First-principles data

| formula | symmetry | functional | result |
|---|---|---|---|
| TlLuTe₂ | R3̄m | r²SCAN with spin-orbit coupling | Rashba contribution to the spin texture at the conduction band edge (r2SCAN) 0.00 %; ΔE_valley (VBM, r2SCAN) 0.000 meV |
| Pb₂ZrTiO₆ | P4mm | r²SCAN with spin-orbit coupling | Rashba contribution to the spin texture at the conduction band edge (r2SCAN) 100 %; uniaxial spin fraction at the CB edge (r2SCAN) 50 %; r2SCAN overall share of conduction-band-edge spins along a single axis 50 %; ΔE_valley (VBM, r2SCAN) 0.000 meV |
| Bi2Si3O9 | P63/m | r²SCAN with spin-orbit coupling | Rashba contribution to the spin texture at the conduction band edge (r2SCAN) 0.00 %; ΔE_valley (VBM, r2SCAN) 0.000 meV |
| Sr₂Zn₃As₂O₂ | I4/mmm | r²SCAN with spin-orbit coupling | Rashba contribution to the spin texture at the conduction band edge (r2SCAN) 0.00 %; ΔE_valley (VBM, r2SCAN) 0.000 meV |
| BeCdSn2P4 | I-4 | r²SCAN with spin-orbit coupling | Rashba contribution to the spin texture at the conduction band edge (r2SCAN) 39 %; uniaxial spin fraction at the CB edge (r2SCAN) 97 %; r2SCAN overall share of conduction-band-edge spins along a single axis 49 %; ΔE_valley (VBM, r2SCAN) 0.000 meV |
| Sr4HfO6 | R-3c | r²SCAN with spin-orbit coupling | Rashba contribution to the spin texture at the conduction band edge (r2SCAN) 0.00 %; ΔE_valley (VBM, r2SCAN) 0.000 meV |
| Hg₂CdZnS₄ | I4̄2m | r²SCAN with spin-orbit coupling | Rashba contribution to the spin texture at the conduction band edge (r2SCAN) 0.00 %; uniaxial spin fraction at the CB edge (r2SCAN) 50 %; r2SCAN overall share of conduction-band-edge spins along a single axis 50 %; ΔE_valley (VBM, r2SCAN) 0.000 meV |
| stannite Cu₂ZnGeS₄ | - | r²SCAN with spin-orbit coupling | Rashba contribution to the spin texture at the conduction band edge (r2SCAN) 0.00 %; uniaxial spin fraction at the CB edge (r2SCAN) 50 %; r2SCAN overall share of conduction-band-edge spins along a single axis 50 %; ΔE_valley (VBM, r2SCAN) 0.000 meV |
| CdAlSbSe | R3m | r²SCAN with spin-orbit coupling | Rashba contribution to the spin texture at the conduction band edge (r2SCAN) 100 %; uniaxial spin fraction at the CB edge (r2SCAN) 50 %; r2SCAN overall share of conduction-band-edge spins along a single axis 50 %; ΔE_valley (VBM, r2SCAN) 0.000 meV |